Computed values

DFT (r2SCAN) gives orthorhombic NaLi₃Si₆ (#62) an E_f of -0.1 eV atom⁻¹.